Q: What does LDA give for CuPb2O2F2 [I4/mmm]?
A: The ΔE_f is -1.7 eV/atom.

Task: estimate the r²SCAN result for GaSc4PS2 [P2/m].
Answer: ΔE_f -1.7 eV/atom

Q: What does r²SCAN give for PdBa3As4 [Immm]?
A: The ΔE_f is -1.1 eV/atom.

Q: What does r²SCAN give for RhNiAl2 [Cmmm]?
A: The ΔE_f is -0.9 eV/atom.

Task: estimate the r²SCAN result for Hf3Si4C7 [R3m].
Answer: ΔE_f -0.2 eV/atom

Task: estimate the PBEsol+D3(BJ) result for BaCu2Al [R-3m].
Answer: ΔE_f -0.1 eV/atom

Q: What does WC give for MgSr5S6 [C2/m] (remark: doubtful: it includes the strain energy of another functional's geometry)?
A: The ΔE_f is -2.0 eV/atom.

Task: estimate the LDA result for Cu2Ti [P6/mmm].
Answer: ΔE_f -0.1 eV/atom